Computed values

With DFT-r2SCAN, we obtain for hexagonal Co3N a cell volume per atom of 9.5 Å³/atom.
Calculations on Pd2Mg3 [P-3m1, No. 164] with DFT-PBEsol (remark: without LO-TO splitting) yield a highest phonon wavenumber at q = 0 (without LO–TO splitting) of 288 cm-1.
With HSE06+D3(BJ), we obtain for HfSSe [P3m1] (at 6 GPa) a calculated Eg of 0.48 eV.
With vdW-DF-cx, we obtain for LiZrRuSb [F-43m, No. 216] a cell volume per atom of 16.6 Å³/atom.
With DFT-r2SCAN, we obtain for TlInSeCl6 [I-4, No. 82] a formation enthalpy of -0.76 eV/atom.
With DFT-r2SCAN, we obtain for CaIn2O4 [Fd-3m] a cell volume per atom of 14.3 Å³/atom.
Calculations on Mg2AuAg [P4/mmm] with mBEEF yield a formation enthalpy of -0.55 eV/atom.
With DFT-PBEsol, we obtain for K2ScRuO6 [Fm-3m] (remark: without LO-TO splitting) a highest phonon wavenumber at q = 0 (without LO–TO splitting) of 800 cm-1.
Calculations on BaRh2Cu [R-3m] with DFT-r2SCAN yield a resistivity ρ at 300 K of 58.0 μΩ cm.
With LDA (VWN), we obtain for Ti2BTe [R-3m, No. 166] (with the lattice vectors of Hf2BTe) a N(E) within ~0.2 eV of EF of 0.790 states/eV per atom and an average band velocity magnitude at EF of 2.762 10⁵ m/s.
Calculations on MoOBr2I2 [C2/m, No. 12] (+1.5% biaxial strain parallel to (001)) with rVV10 yield a N(E) within ~0.2 eV of EF of 0.307 states/eV per atom, an E(ε) − E(0) of 4.837 meV per atom and a mean in-plane stress σ∥ (positive = tensile) of 1.814 GPa.
Calculations on Sn2P2Te5 [P-3m1] (on the lattice of Ge2P2Te5) with BEEF-vdW yield a lowest Γ-point phonon frequency excluding acoustic modes (imaginary reported as negative) of -74.94 cm-1.